PBE predicts that Cd₂PbS₃ (1 0 0) (#44) (8.4 Å film) has an ionization potential (IP) of 5.00 eV.